crystal & system & functional & remark & result \\
\hline
a-SiO$_{2}$ with 4.1 Si-CH$_{3}$ groups/nm² & etch step (*O)3Si(CH3) + HCl(g) → (*O)3SiCl + CH4(g) (HCl replacing CH3), initial d(Si-O) = 1.62, 1.64, 1.67 Å and d(Si-C) = 1.85 Å at the reacting Si, 1.85 Å bond broken, cell area 1.45 nm² & rev-vdW-DF2//r²SCAN+rVV10 & r2SCAN+rVV10 missed its lab check on barriers; may include the release of crowding strain; one patch of a glass that a learned potential made; one site of one small amorphous model & activation barrier (from the adsorbed state) 1.88 eV; transition-state energy (relative to the separated reactants) 1.56 eV; reverse barrier (from the adsorbed products) 2.77 eV \\
amorphous InGaZnO4 of low density (4.75 g/cm³) & O atom (bonded to 2 In and 1 Ga; 2.95 Å from the defect) at interstitial H (charge -1; as a hydroxyl; nearest metals Zn at 2.4 Å, In at 2.7 Å, In at 2.8 Å, Zn at 2.9 Å and In at 2.9 Å) & r2SCAN & not checked against measurements; a learned potential made the glass; metals trap two of the electrons, and in HSE06 such forms are almost never as stable as charge +1; includes a lasting rearrangement of the glass; without the cell's charged background, about 0.2 eV higher per unit of positive charge; with the core hole its sign may differ & initial-state O 1s binding-energy shift (relative to its element's mean in the defect-free film) -0.13 eV; initial-state O 1s binding-energy shift (relative to the same atom without the defect) 0.12 eV \\